Computed values

At the HSE06 on r²SCAN geometries level, a Zn atom (bonded to 4 O at 1.89 to 2.03 Å) in a-GaZnO (Ga:Zn = 1:1) (pristine, quenched model 3) (remark: such values missed their lab check; a learned potential made the glass; the sign means little, as η is near 1) shows a ⁶⁷Zn C_Q of -18.4 MHz.
At the r2SCAN level, a Zn atom (bonded to 4 O; 2.15 Å from the defect) at an O vacancy (charge +2; the missing O was bonded to 2 In and 2 Zn; nearest metals Zn at 2.2 Å, Zn at 2.7 Å, In at 2.8 Å, In at 3.0 Å and Zn at 3.1 Å) in a-InZnO (In:Zn = 1:2) (remark: such values missed their lab check; a learned potential made the glass) shows a ⁶⁷Zn C_Q of 35.0 MHz and an EFG asymmetry parameter η of 0.32.